| Crystal | System | Method | Remark | Result |
|---|---|---|---|---|
| thermal ALD of Ir on Ir(111) from Ir(acac)(CO)2, then Zn(C2H5)2 | doses: 10 Pa for 2 s then 100 Pa for 10 s, with 5 s purges, acac: acetylacetonate | a mean-field microkinetic model on r2SCAN+rVV10//rev-vdW-DF2 (worse than guessing on published processes) | this model missed its lab check; the model has no sink for the precursor's carbon, so any that stays limits growth; the cycles deposit an excess of the co-reactant's metal, with solid C favoured; the co-reactant alone keeps depositing its own metal | net Ir growth per cycle (100 °C) 0.00 atoms/nm² |
| thermal ALD of IrSi on Si-terminated IrSi(011) (axes b < a < c) from Ir(acac)(CO)2, then SiCl4, then H2 | doses: 10 Pa for 2 s then 100 Pa for 10 s then 100 Pa for 10 s, with 5 s purges, acac: acetylacetonate | a mean-field microkinetic model on r2SCAN+rVV10//rev-vdW-DF2 (worse than guessing on published processes) | this model missed its lab check; growth from the precursor alone may be false; the precursor already loosens a ligand as it lands; the model has no sink for the precursor's carbon, so any that stays limits growth; saturation is unsure, as dense layers rebuild the surface; self-limited growth, off the film's composition | net Ir growth per cycle (400 °C) 16 atoms/nm²; net Si growth per cycle (400 °C) 0.73 atoms/nm² |